Computed values

When AgMgIn2Te4 (Fmm2) is calculated with r2SCAN+rVV10, the ε2^inter(0.5 eV) is 0.00, the ε2^inter(0.75 eV) is 0.01, the ε2^inter(1 eV) is 0.01, the ε2^inter(1.25 eV) is 0.05, the ε2^inter(1.5 eV) is 0.70 and the ε2^inter(2 eV) is 3.1.
When orthorhombic Ba5Sn2Sb6 (Pbam, no. 55) is calculated with r2SCAN+rVV10, the ΔHf is -0.99 eV atom⁻¹.
We ran r²SCAN on full-Heusler Co2ZrGa (Fm-3m, no. 225) and found that its number of electrons in occupied 4p states per Ga atom is 2.6 and its centroid of the occupied Ga 4p PDOS (EF = 0) is -3.40 eV.
We ran r2SCAN+rVV10 shifted to the HSE06 gap on trigonal FrRb2At3 (P-3m1, no. 164) and found that its photon energy hν at the 1 per micron onset of direct absorption is 3.88 eV, its theoretical energy difference ΔE (absorption onset minus band gap) is 0.03 eV, its photon energy hν at the 10 per micron onset of direct absorption is 4.80 eV, its absorption coefficient at 589 nm from direct transitions is 0.00 per μm and its η_max of an ideal 0.5 μm thick solar cell (direct transitions only) is 0.1 %.
We ran r²SCAN on orthorhombic TbNiGa (Pnma, no. 62) and found that its minimum nickel–gallium bond distance d_min is 2.49 Å and its minimum terbium–nickel bond distance d_min is 2.81 Å.
We ran r²SCAN on orthorhombic La2Ni3Ge5 (Ibam, no. 72) and found that its optical absorption per unit volume of a small spherical particle in water between 400 and 700 nm is 15 μm²/μm³ and its optical absorption per unit volume of a small spherical particle in water between 700 and 1350 nm is 6.1 μm²/μm³.
When LuNiAl4 (Cmcm) is calculated with r²SCAN, the minimum nickel–aluminum bond distance d_min is 2.30 Å, the Al–Al nearest-neighbor distance is 2.59 Å and the minimum lutetium–aluminum bond distance d_min is 2.95 Å.
When tetragonal MgPd4PtAs (P4/mmm, no. 123) is calculated with r²SCAN, the number of electrons in occupied 4p states per As atom is 3.4 and the centroid of the occupied As 4p PDOS (EF = 0) is -4.65 eV.
We ran r²SCAN on orthorhombic ScPdB4 (Pbam, no. 55) and found that its average imaginary part of the interband relative permittivity (800–2500 nm) is 29.
When orthorhombic CaPdSi (Pnma, no. 62) is calculated with r²SCAN, the Ca 3d partial density of states at the Fermi level per eV per Ca atom is 0.34, the Pd 4d partial density of states at the Fermi level per eV per Pd atom is 0.25 and the Si 3p partial density of states at the Fermi level per eV per Si atom is 0.68.
When La8PtP3Te4 (R-3m) is calculated with r2SCAN+rVV10, the principal component of the electric field gradient at the phosphorus site is -0.61 ×10²¹ V/m² and the P quadrupolar asymmetry parameter ηQ is 0.72.
We ran r²SCAN on tetragonal MgIn8Sn2 (P4/mmm, no. 123) and found that its mean Bader charge on magnesium atoms is 1.43 e, its mean Bader charge on indium atoms is -0.13 e and its mean Bader charge on tin atoms is -0.18 e.